DFT results

DFT (PBEsol) run on ZrSnS2Se2, two-dimensional (2D) nanosheet (remark: doubtful) finished: electronic density of states near the Fermi level (within about 0.2 eV) = 0.149 states/eV per atom
vdW-DF-cx run on TaWReP3 (space group Cm) finished: electronic density of states near the Fermi level (within about 0.2 eV) = 0.398 states/eV per atom
DFT (PBEsol) run on WHfS3Se, two-dimensional (2D) nanosheet, constrained to the WMoS3Se lattice finished: electronic density of states near the Fermi level (within about 0.2 eV) = 0.490 states/eV per atom
DFT (PBEsol) run on HfZrN2 (space group P4/mmm), constrained to the HfTiN2 lattice finished: electronic density of states near the Fermi level (within about 0.2 eV) = 0.282 states/eV per atom, average Fermi velocity = 10.78 10⁵ m/s
LAK run on HfZrSiGe (space group Pm), (001) in-plane biaxial strain of -1% finished: electronic density of states near the Fermi level (within about 0.2 eV) = 0.280 states/eV per atom
r²SCAN+D3(BJ) run on TaWS2Se2 (space group P3m1), (0001) in-plane biaxial strain of -1.2% finished: electronic density of states near the Fermi level (within about 0.2 eV) = 0.401 states/eV per atom, energy difference ΔE with respect to the unstrained lattice = 4.905 meV/atom, avg. in-plane stress (+ = tension) = -3.252 GPa
optB88-vdW run on TiMoCo4 (space group F-43m), uniaxial [111] strain of +0.5% finished: electronic density of states near the Fermi level (within about 0.2 eV) = 1.755 states/eV per atom
PBE+D3(BJ) run on Cu2Al3 (space group Immm), uniaxial [100] strain of +0.8% finished: electronic density of states near the Fermi level (within about 0.2 eV) = 0.349 states/eV per atom